DFT results

Compound & Symmetry & Case & Method & Result & measured \\
\hline
CsGeBiBr6 & P312, no. 149 & - & DFT-PBEsol & unit cell dimension a 7.251 Å; c 8.042 Å; crystallographic density D_x 4.054 g cm⁻³; ⟨d_NN⟩ 2.890 Å; minimum atomic pair distance r_min 2.794 Å & - \\
Mg3Zr2Ga3 & Pmmm & Ag substituting for Mg (site 1 of 3), 1 in 12 & DFT-r2SCAN & unit cell dimension a 4.020 Å; b-axis length 4.219 Å; c 8.736 Å; mean dopant-site bond length (CN = 12) 2.963 Å; change in average atomic volume -0.473 % & - \\
Y4Co3Ga & Pmm2, no. 25 & - & DFT-PBEsol & unit cell dimension a 3.965 Å; b-axis length 4.016 Å; c 10.19 Å; crystallographic density D_x 6.160 g cm⁻³; ⟨d_NN⟩ 2.592 Å; average distance from Co to its 2 nearest neighbors 2.306 Å & - \\
AgAlO2 & Pna2_1, no. 33 & Li_{Al} center, 1 in 8 & DFT-r2SCAN & unit cell dimension a 5.421 Å; b-axis length 6.925 Å; c 5.384 Å; mean dopant-site bond length (CN = 4) 1.904 Å; change in average atomic volume -0.795 % & - \\
CdAl4As4S & Cm, no. 8 & - & DFT-r2SCAN & unit cell dimension a 6.974 Å; b-axis length 4.029 Å; c 16.72 Å; crystallographic density D_x 3.942 g cm⁻³; ⟨d_NN⟩ 2.432 Å; average distance from As to its 4 nearest neighbors 2.468 Å & - \\
Mg3Ta6O11 & P-3m1, no. 164 & - & DFT-r2SCAN & unit cell dimension a 6.043 Å; c 7.466 Å & - \\
Mg2HfPd9 & P4/mmm, no. 123 & In_{Mg} center, 1 in 4 & DFT-r2SCAN & unit cell dimension a 3.961 Å; c 11.90 Å; mean dopant-site bond length (CN = 12) 2.819 Å; change in average atomic volume 0.890 % & - \\
Al2PAs & P-4m2, no. 115 & - & DFT-r2SCAN & unit cell dimension a 3.943 Å; c 11.13 Å & - \\
Ag2CO3 & P21/m & P substituting for C, 25% P & DFT-r2SCAN & unit cell dimension a 3.123 Å; b-axis length 9.989 Å; c 4.934 Å; mean dopant-site bond length (CN = 3) 1.522 Å; change in average atomic volume 2.507 % & - \\
Cu2ZnSiS4 & Pc, no. 7 & Au_{Zn} center, 1 in 4 & DFT-r2SCAN & unit cell dimension a 6.156 Å; b-axis length 6.393 Å; c 9.600 Å; mean dopant-site bond length (CN = 4) 2.460 Å; change in average atomic volume 0.949 % & - \\
1T-ZrTe2 & P-3m1, no. 164 & - & r2SCAN+rVV10 & unit cell dimension a 3.981 Å; c 6.740 Å & a = 3.952, c = 6.66 Å (hexagonal) \\
HfTi2Al2 & - & (100) film, about 7 Å thick (on the ordered crystal's own axes) & DFT-PBEsol & unit cell dimension a 3.170 Å; b-axis length 7.373 Å; ⟨d_NN⟩ 2.684 Å; vertical distance between the top and bottom atoms 6.063 Å & - \\